DFT results

1. clean Ge(111)-2×2 with adatoms, neutral S atom on Ge's site, 1.66 nm² cell: HSE06-D3(BJ)//r²SCAN+rVV10 (remark: r2SCAN+rVV10 missed its lab check; the dopant has lost some of that site's bonds) segregation energy from layer 6 to the adatom position, negative if favored -1.82 eV